DFT-PBE predicts that cerium monosilicide (Pnma) (-3% uniaxial strain along [010], other dimensions held) has a mean NN distance of 2.717 Å, a minimum distance from Ce to its nearest neighbors of 2.999 Å and a maximum first-shell Ce–neighbour separation r_max of 3.214 Å.

DFT-PBE gives SnSi₅ (Imm2) (on the lattice of GeSi5) a mean NN distance of 2.342 Å and a Sn-site bond length averaged over the 4 nearest neighbours of 2.532 Å.